Computed values

the reaction Sc(acac)3* → Sc(CH3C(O)CHC(CH2)O)(acac)2* + H* on Al/Sc-terminated Al3Sc(111) precovered with 2.5 CH3CH(CH2)CH3 per nm² (2.03 nm² cell, acac: acetylacetonate) was studied in r²SCAN+rVV10//rev-vdW-DF2 (remark: the same calculation in rev-vdW-DF2 missed its lab check on clean surfaces' barriers), where its activation barrier from the adsorbed reactant equals 1.15 eV and its energy of the transition state relative to the gas-phase reactant equals -1.41 eV.
A surface Ta atom (bonded to 10 Ta, and to O and C of the adsorbate; 0.1 Å above the adsorbate-free surface's top heavy atom; one of 5 alike) beside the adsorbed product of the step W(CO)5* → W(CO)4* + CO* (earlier: W(CO)6 dissociates at its bond to CO) on uncovered (110) face of tantalum (0.81 nm⁻² coverage) was studied in r²SCAN ΔSCF on r²SCAN+rVV10 geometries (remark: its lab check passed, but had no case like this; the product may have lower forms), where its core-level Ta 4f7/2 binding energy (from the Fermi level, calibrated to one measured line) equals 22.30 eV, its core-level Ta 4f7/2 binding-energy shift (relative to the substrate's own line) equals 0.73 eV, its initial-state part of the Ta 4f7/2 shift (relative to the substrate's own line) equals 0.78 eV and its final-state (screening) part of the Ta 4f7/2 shift (relative to the substrate's own line) equals -0.05 eV.
layered hexagonal (held flat) GaN with P on 4.17% of the anion sites (stress-free, Ga48P2N46 cell) was studied in r2SCAN (remark: not checked against measurements), where its energy relative to the wurtzite phase equals 513.6 meV per formula unit.
Within RPBE//r²SCAN+rVV10, the removal of one surface atom as Ta(g) on initially clean (100) surface of cubic TaN after 5.2 N per nm² were each replaced by 3 F (0.77 nm² supercell) (remark: not checked against measurements; a rebuilt layer, which a real surface needn't reach; an upper bound; r2SCAN+rVV10's magnetism here may be an artefact; the slab may be too thin; the starting surface has a lower form) is found to have a removal energy (at the easiest site found, with any ligands taken from the surface) of 7.91 eV.